HfO2 (amorphous, 6.7 surface OH per nm²), N atom (in C8H24N4Ta; bonded to 2 C and Ta, and to Hf of the surface) of the adsorbed product of the step O-H* + Ta(NMe2)5 → O-Ta(NMe2)4* + HNMe2, adsorption density 0.84 nm⁻²
functional: r2SCAN+rVV10
remark: one small patch, and a learned potential made the glass; the product may have lower forms
length of the N–C bond: 1.46 Å
length of the N–Ta bond: 2.25 Å
N–Hf bond length to the surface: 2.31 Å
Δz above the uppermost heavy atom of the adsorbate-free surface: 0.6 Å